When YScB2N4 in R-3m is calculated with an optimally tuned hybrid (PBE-based), the tuned amount of Fock exchange in the short range is 26.2 % and the ⟨r²⟩ − ⟨r⟩² of the Wannier function used for tuning is 1.60 Å². We ran an optimally tuned hybrid (PBE-based) on SbAs3O6 in P21 and found that its tuned amount of Fock exchange in the short range is 25.7 % and its ⟨r²⟩ − ⟨r⟩² of the Wannier function used for tuning is 0.92 Å².